orthorhombic RuSb₄ (C222₁) | DFT-LDA | elastic Debye temperature: 291.8 K
orthorhombic TiNbCo₅Pt (Pmm2) | r2SCAN meta-GGA | elastic Debye temperature: 528.2 K